First-principles data

[PET-OMat-S (machine-learned potential)] Ge2La6Se3Si (C2/m), neutral germanium vacancy, 36-atom host supercell, chemical potentials taken from the elemental phases: ΔEf = 1.6 eV
[r2SCAN+D3(BJ)-ATM] AlLa2OSr (P4/mmm), neutral oxygen vacancy, 30-atom host supercell, chemical potentials taken from the elemental phases: ΔEf = 7.5 eV
[PET-OMat-S (machine-learned potential)] HPd3Tl (Pm-3m), neutral hydrogen vacancy, 40-atom host supercell, chemical potentials taken from the elemental phases: ΔEf = 0.4 eV
[HSE06] CuGeSr (P-6m2), neutral copper vacancy, 24-atom host supercell, chemical potentials taken from the elemental phases (remark: doubtful: it includes the strain energy of another functional's geometry): ΔEf = 1.0 eV
[PBEsol] Al3P2Sb (Imm2), neutral aluminum vacancy (next to 2 P and 2 Sb), 54-atom host supercell, chemical potentials taken from the elemental phases: ΔEf = 2.6 eV
[PET-OMAD-S (machine-learned potential)] AlCu4Ge3Sr2 (P-4m2), neutral germanium vacancy (4-fold site), 30-atom host supercell, chemical potentials taken from the elemental phases: ΔEf = 2.2 eV
[MACE-MPA-0 (machine-learned potential)] B2La2N2NiRh (P-4m2), neutral nickel vacancy, 32-atom host supercell, chemical potentials taken from the elemental phases: ΔEf = 1.5 eV
[SevenNet-0+D3(BJ) (machine-learned potential)] Bi2Cs5Cu (R-3m), neutral bismuth vacancy, 32-atom host supercell, chemical potentials taken from the elemental phases: ΔEf = 1.6 eV
[r²SCAN] CaCu4La2Si4 (Immm), neutral copper vacancy (4-fold site), 33-atom host supercell, chemical potentials taken from the elemental phases: ΔEf = 1.3 eV
[r2SCAN+rVV10] AlHf2Ni9 (P4/mmm), neutral nickel vacancy (site 4 of 4), 48-atom host supercell, chemical potentials taken from the elemental phases: ΔEf = 1.8 eV
[mBEEF] W3MoS7Se (Pm), neutral W-on-S antisite (site 5 of 7), 24-atom cell, from the pure elements (remark: doubtful: it includes the strain energy of another functional's geometry): ΔEf = 6.6 eV
[SOGGA] Pt2NiCu5 (Pbam), neutral Cu-on-Ni antisite, 32-atom cell, from the pure elements (remark: doubtful: it includes the strain energy of another functional's geometry): ΔEf = -0.2 eV
[SevenNet-l3i5 (machine-learned potential)] Hf2CrMn3 (R-3m), neutral Cr vacancy, 24-atom cell, from the pure elements: ΔEf = 1.6 eV
[r2SCAN+SOC] C4NTi4W (R-3m), neutral nitrogen-on-carbon antisite (next to 3 Ti and 3 W), 40-atom host supercell, chemical potentials taken from the elemental phases (remark: doubtful: it includes the strain energy of another functional's geometry): ΔEf = -1.3 eV
[MS1] Ba3Cu2Si4 (C2/m), neutral silicon interstitial, 27-atom host supercell, chemical potentials taken from the elemental phases (remark: doubtful: it includes the strain energy of another functional's geometry): ΔEf = 1.0 eV
[r2SCAN+D3(BJ)] C4MoWZr2 (P2/m), neutral zirconium-on-tungsten antisite, 32-atom host supercell, chemical potentials taken from the elemental phases: ΔEf = -1.8 eV